{"formula": "LaAg3In2", "sg": "P63/mmc", "case": "neutral In-on-Ag antisite (11-fold site), 36-atom cell, from the pure elements", "xc": "HSE06 hybrid DFT", "remark": "doubtful: it includes the strain energy of another functional's geometry", "E_form [eV]": 0.1}
{"formula": "MgScGa", "sg": "P63/mmc", "xc": "GGA-PBEsol", "bulk modulus K [GPa]": 70}
{"formula": "LaPtSbO6 (11-20)", "sg": "P312", "case": "5.3-Å-thick slab", "xc": "r2SCAN meta-GGA", "calculated direct gap Eg,dir [eV]": 1.303}
{"formula": "NiAgCu5 (11-20)", "sg": "R3m", "case": "6.5-Å-thick slab", "xc": "GGA-PBEsol", "calculated electronic band gap [eV]": 0.0}
{"formula": "ordered HfS1.5Se0.5", "sg": "P3m1", "xc": "DFT-LDA", "calculated largest Eg near the Fermi energy [eV]": 0.498, "calculated E_gap (HOMO-LUMO) [eV]": 0.498}
{"formula": "La3Y5S8", "sg": "R-3m", "xc": "vdW-DF2", "near-Fermi-level density of states (DOS, window half-width ≈ 0.4 eV) [states/eV per atom]": 0.523}
{"formula": "Sc3CuZn3Si2", "sg": "P31m", "xc": "MS-PBEl", "near-Fermi-level density of states (DOS, window half-width ≈ 0.4 eV) [states/eV per atom]": 0.298}
{"formula": "Co3NiCu2", "sg": "P-6m2", "xc": "PET-OMat-S (machine-learned potential)", "elastic stiffness coefficient c44 [GPa]": 57.33, "ν_VRH": 0.312, "polycrystalline longitudinal sound velocity [km s⁻¹]": 5.501, "shear sound speed (polycrystalline) [km s⁻¹]": 2.875, "ΘD (elastic) [K]": 429.1}